Computed values

r²SCAN gives NiSb₂Sm (space group P4/nmm) an absorption of a small sphere in water (400 to 700 nm) of 18 μm²/μm³ and an absorption of a small sphere in water (700 to 1350 nm) of 6.1 μm²/μm³. r²SCAN gives W2N3 (space group Cm) an absorption of a small sphere in water (400 to 700 nm) of 7.3 μm²/μm³ and an absorption of a small sphere in water (700 to 1350 nm) of 1.7 μm²/μm³. r²SCAN gives Ga₂Si₂Y₃ (space group C2/m) an absorption of a small sphere in water (400 to 700 nm) of 13 μm²/μm³ and an absorption of a small sphere in water (700 to 1350 nm) of 7.4 μm²/μm³. r²SCAN gives Ga₂Lu (space group Imma) an absorption of a small sphere in water (400 to 700 nm) of 11 μm²/μm³ and an absorption of a small sphere in water (700 to 1350 nm) of 5.6 μm²/μm³. r²SCAN gives Ge₄Pd₂Y₃ (space group C2/m) an absorption of a small sphere in water (400 to 700 nm) of 18 μm²/μm³ and an absorption of a small sphere in water (700 to 1350 nm) of 6.3 μm²/μm³. r²SCAN gives Ba₂MgPt₄Sb₃ (space group P4̄m2) an absorption of a small sphere in water (400 to 700 nm) of 21 μm²/μm³ and an absorption of a small sphere in water (700 to 1350 nm) of 8.2 μm²/μm³. r²SCAN gives Al₃Hf₂Ir₂NiZr (space group Amm2) an absorption of a small sphere in water (400 to 700 nm) of 12 μm²/μm³ and an absorption of a small sphere in water (700 to 1350 nm) of 4.3 μm²/μm³. r²SCAN predicts that AlCuMg (space group Cmcm) has an absorption of a small sphere in water (400 to 700 nm) of 10 μm²/μm³ and an absorption of a small sphere in water (700 to 1350 nm) of 4.0 μm²/μm³. r²SCAN predicts that Cu₂Ga₄NiY (space group R3̄m) has an absorption of a small sphere in water (400 to 700 nm) of 14 μm²/μm³ and an absorption of a small sphere in water (700 to 1350 nm) of 7.5 μm²/μm³. r²SCAN predicts that CuGa₂Ni₃ (space group P4/mmm) has an absorption of a small sphere in water (400 to 700 nm) of 25 μm²/μm³ and an absorption of a small sphere in water (700 to 1350 nm) of 5.6 μm²/μm³. r²SCAN gives AuFePt₆ (space group P4/mmm) an absorption of a small sphere in water (400 to 700 nm) of 12 μm²/μm³ and an absorption of a small sphere in water (700 to 1350 nm) of 2.6 μm²/μm³. r²SCAN gives Al₂VZn (space group P4/mmm) an absorption of a small sphere in water (400 to 700 nm) of 12 μm²/μm³ and an absorption of a small sphere in water (700 to 1350 nm) of 5.2 μm²/μm³. r²SCAN predicts that Ga₄RuSc₅ (space group P4/mmm) has an absorption of a small sphere in water (400 to 700 nm) of 12 μm²/μm³ and an absorption of a small sphere in water (700 to 1350 nm) of 3.2 μm²/μm³. r²SCAN predicts that Nd2Ir7 (space group R-3m) has an absorption of a small sphere in water (400 to 700 nm) of 11 μm²/μm³ and an absorption of a small sphere in water (700 to 1350 nm) of 3.4 μm²/μm³. r2SCAN+rVV10 predicts that ScTe₃ (space group Cmcm) has an absorption of a small sphere in water (400 to 700 nm) of 15 μm²/μm³ and an absorption of a small sphere in water (700 to 1350 nm) of 3.3 μm²/μm³. r²SCAN predicts that As₂C₂HfNb₃ (space group P3m1) has an absorption of a small sphere in water (400 to 700 nm) of 14 μm²/μm³ and an absorption of a small sphere in water (700 to 1350 nm) of 4.5 μm²/μm³. r²SCAN gives Ag₄La₃Si₂ (space group C2/m) an absorption of a small sphere in water (400 to 700 nm) of 22 μm²/μm³ and an absorption of a small sphere in water (700 to 1350 nm) of 5.3 μm²/μm³. r²SCAN gives Sr2Pd4SnAs3 (space group P-4m2) an absorption of a small sphere in water (400 to 700 nm) of 32 μm²/μm³ and an absorption of a small sphere in water (700 to 1350 nm) of 6.4 μm²/μm³. r²SCAN gives BiNbSn (space group Fddd) an absorption of a small sphere in water (400 to 700 nm) of 9.3 μm²/μm³ and an absorption of a small sphere in water (700 to 1350 nm) of 3.6 μm²/μm³. r²SCAN gives Ca2NiCu2 (space group Immm) an absorption of a small sphere in water (400 to 700 nm) of 26 μm²/μm³ and an absorption of a small sphere in water (700 to 1350 nm) of 6.2 μm²/μm³. r²SCAN predicts that NbTi₃Zn₂ (space group P4/mmm) has an absorption of a small sphere in water (400 to 700 nm) of 15 μm²/μm³ and an absorption of a small sphere in water (700 to 1350 nm) of 4.8 μm²/μm³. r2SCAN+rVV10 gives AsScTeY (space group R3m) an absorption of a small sphere in water (400 to 700 nm) of 11 μm²/μm³ and an absorption of a small sphere in water (700 to 1350 nm) of 5.5 μm²/μm³. r²SCAN gives NiSn₂Sr₂ (space group C2/m) an absorption of a small sphere in water (400 to 700 nm) of 21 μm²/μm³ and an absorption of a small sphere in water (700 to 1350 nm) of 7.8 μm²/μm³. r²SCAN gives BBiPd₃ (space group Pm3̄m) an absorption of a small sphere in water (400 to 700 nm) of 9.3 μm²/μm³ and an absorption of a small sphere in water (700 to 1350 nm) of 8.0 μm²/μm³.